## CoFeNiRu [Fmmm, orthorhombic]
HSE06 hybrid DFT results
total magnetic moment per atom: 1.8 Bohr magnetons per atom

## CaN2Ti [Pmmn, orthorhombic], (100) face, 3.6-Å-thick slab
HISS results
VBM depth below vacuum: 4.2 eV

## Rb2SnTe5 [Fmmm, orthorhombic]
HSE12 results
calculated largest energy gap near the Fermi level: 1.402 eV
calculated highest occupied to lowest unoccupied eigenvalue gap: 1.402 eV

## kotulskite (palladium monotelluride) [P63/mmc, hexagonal], Ir_Pd center, substitution level 1/16
HSE06 hybrid DFT results
ΔE_sub: 0.6 eV

## As5Ga5InP [Pm, monoclinic], Al_Ga center (site 4 of 5), substitution level 1/10
AK13 results
calculated largest energy gap near the Fermi level: 1.450 eV
calculated highest occupied to lowest unoccupied eigenvalue gap: 1.450 eV

## Co5Ru2 [R-3m, rhombohedral], (10-11) face, 11.0-Å-thick slab
AM05 results
mean density of states in a window of roughly ±0.2 eV centred on E_F: 1.333 states/eV per atom
spin polarization near the Fermi level: -46.20 %
highest spin moment of any atom: 1.883 μB

## ordered W0.5Mo0.5S2 [Pc, monoclinic], freestanding sheet, 1L
HSEsol results
conduction-band effective mass: 0.35 mₑ

## ordered Li3As0.5Sb0.5 [P-6m2, hexagonal], F_i (q = 0) center, 24-atom supercell, referenced to the pure elements
r2SCAN meta-GGA results
remark: doubtful: it includes the strain energy of another functional's geometry
formation energy: -4.3 eV

## ordered NbW0.5Mo0.5 [F-43m, cubic], (110) face, 9.0-Å-thick slab
MGGAC results
work function: 4.6 eV

## Cu7Ni5 [C2/m, monoclinic], Pt_Ni center (next to 10 Cu and 2 Ni), substitution level 1/15
DFT (PBEsol) results
remark: doubtful: two programs disagree under PBEsol
total spin magnetic moment of the cell: 0.762 μB

## B2Ga2O7Sr [Cmcm, orthorhombic], N_O center (site 4 of 4), 3.57% N substitution
DFT (PBEsol) results
total spin magnetic moment of the cell: 1 μB
highest spin moment of any atom: 0.443 μB

## Ba2BrF2I [P4mm, tetragonal], v_Ba (q = 0) center (site 1 of 2), supercell size: 24 atoms
Hartree-Fock results
total spin magnetic moment of the cell: 2 μB
highest spin moment of any atom: 1.419 μB

## Ca2FeO8PtSr2 [Amm2, orthorhombic]
HSE06 hybrid DFT results
total magnetic moment per atom: 0.3 Bohr magnetons per atom

## Ca8Pd6Sr [R-3, rhombohedral], v_Pd (q = 0) center, supercell size: 30 atoms
HSEsol results
mean density of states in a window of roughly ±0.4 eV centred on E_F: 0.404 states/eV per atom

## SbSr2 [I4/mmm, tetragonal], (100) face, 7.4-Å-thick slab
EV93 results
work function: 2.4 eV

## Nb2Se6W [C2/m, monoclinic]
N12 results
mean density of states in a window of roughly ±0.4 eV centred on E_F: 0.359 states/eV per atom

## AgAl5GaSr [P4mm, tetragonal]
HSE06 hybrid DFT results
mean density of states in a window of roughly ±0.4 eV centred on E_F: 0.234 states/eV per atom
mixing energy relative to SrAgAl6 and SrAgGa6 in the P4/mmm structure: -36.99 meV atom⁻¹

## Ge4Mo3Ru [R3, rhombohedral]
DFT (PBEsol) results
E_f: -0.2 eV atom⁻¹

## NbW3S8 [Pm]
r2SCAN+D3(BJ) results
mean density of states in a window of roughly ±0.4 eV centred on E_F: 0.252 states/eV per atom

## RbNbS3 [Cmc21], (010) surface, 12.2 Å film
DFT (PBEsol) results
remark: doubtful
work function: 4.6 eV

## Cu2GeMgTe4 [I-42m, tetragonal], As_Te center, 25% As substitution
r2SCAN meta-GGA results
calculated largest energy gap near the Fermi level: 0.340 eV
calculated highest occupied to lowest unoccupied eigenvalue gap: 0.000 eV

## CaO4Rh3 [Pm-3n, cubic], N_O center, substitution level 1/16
PBEsol+DMFT results
largest local d moment surviving at long times in the paramagnet: 0.237 μB
largest equal-time local magnetic moment of any d shell: 1.318 μB

## Ag2Co8Nb5Ti [P2/m, monoclinic]
r2SCAN meta-GGA results
total magnetic moment per atom: 0.5 Bohr magnetons per atom

## A15 AuNb3
r2SCAN+D3(BJ) results
mean density of states in a window of roughly ±0.4 eV centred on E_F: 1.140 states/eV per atom